LuIn₃O₆ in Cm
functional: GGA-PBEsol
electron band mass: 0.20 m₀

GePtF6 in R-3m
functional: GLLB-SC
electron band mass: 1.73 m₀

vacancy-ordered double perovskite Cs2SnCl6 in Fm-3m, +2.4% uniaxial strain along [001]
functional: PBEsol+D3(BJ)
electron band mass: 0.56 m₀

tetragonal PTO in P4mm, +1.6% (110) biaxial strain
functional: mBJ
remark: doubtful
electron band mass: 1.12 m₀